Simulation summary

compound & case & method & remark & result \\
\hline
cleavage of adsorbed SiF3N(CH3)2 into adsorbed SiF2N(CH3)2 and one F adatom on the Si-terminated (021) face of TiSi2 in the C49 structure (lattice constants ordered a < c < b) & - & rev-vdW-DF2 & DFT didn't follow the whole path & Si-F distance in the transition state (breaking bond) 1.63 Å; magnitude of the transition state's imaginary frequency (rigid slab) 83 cm-1; net Bader charge on the adsorbate in the transition state -0.32 e; zero-point correction to the forward barrier 0.00 eV \\
oxidation of the Si–C bond in Si(OSiH3)3-CH3 (a cluster model of a low-k organosilicate dielectric) by aqueous H2SO5 & 3 further explicit waters, etchant at 1 mol/L, its parts already together, multistep oxidation & PBE0-D3(BJ)/SMD//B3LYP-D4 & this method missed its lab check & Gibbs energy barrier at 25 °C (largest rise from the reactants or any minimum reached first) 155.0 kJ/mol; log10 of the Eyring rate per bond in s⁻¹ (25 °C, 1 mol/L of preassociated etchant) -14.4 \\